low-density amorphous SiO2, one N2 molecule, most stable site in a single supercell, center 3.19 Å from the nearest unperturbed host atom, shortest guest–host distance d(N–O) = 3.18 Å by rev-vdW-DF2 on r2SCAN+rVV10 geometries (remark: not checked against measurements; the glass is a bond-switching model) -> energy of solution from the gas phase (negative if energetically favourable) -0.20 eV
B2Ta (P6/mmm), H bound to the Ta vacancy, hydrogen absorbed from gaseous H2 at a site bordered by 1 B, counting the cost of creating the vacancy by moving one Ta to its elemental phase by r2SCAN+rVV10 on rescaled r2SCAN geometries (remark: not checked against measurements; the real crystal is probably full of vacancies, unlike this ideal one) -> dissolution energy neglecting zero-point vibrations 1.75 eV, solution energy including r2SCAN zero-point energy 1.81 eV
organosilicate glass (SiCOH) with 25% of the bridging O atoms replaced by CH2 (Si32C16O48H32 supercell), one N2 molecule, most stable site in a single supercell, center 3.25 Å from the nearest unperturbed host atom, shortest guest–host distance d(N–H) = 2.98 Å by r2SCAN+rVV10 (remark: not checked against measurements; the glass is a bond-switching model) -> energy of solution from the gas phase (negative if energetically favourable) -0.24 eV, zero-point correction to the dissolution energy 0.01 eV
OSG (SiCOH) with two methyl groups per three Si atoms (modeled as Si27C18O45H54), one He atom, most stable site in a single supercell, center 2.35 Å from the nearest unperturbed host atom, shortest guest–host distance d(He–H) = 2.47 Å by rev-vdW-DF2 on r2SCAN+rVV10 geometries (remark: not checked against measurements; the glass is a bond-switching model) -> energy of solution from the gas phase (negative if energetically favourable) -0.04 eV
NiSi (Pnma), Mn_Ni center by optB86b-vdW on r2SCAN geometries (remark: not checked against measurements) -> solution energy of Mn relative to bulk Mn and bulk Ni 0.41 eV
Al2Au (Fm-3m), N bound to the Al vacancy, N coordinated by 4 Al, one Au displaced from its lattice site onto the Al sublattice, vacancy formation energy included, N from NH3 releasing H2, elemental Al reference by r2SCAN (remark: not checked against measurements) -> dissolution energy neglecting zero-point vibrations 2.94 eV, dissolution energy including zero-point vibrational energy 2.51 eV
Al3Ti (I4/mmm), Hf_Ti center by PBEsol on r2SCAN geometries (remark: not checked against measurements) -> solution energy of Hf relative to bulk Hf and bulk Ti 0.12 eV
NW (Pm-3m), Au_W center by RPBE on r2SCAN geometries (remark: not checked against measurements) -> solution energy of Au relative to bulk Au and bulk W 4.96 eV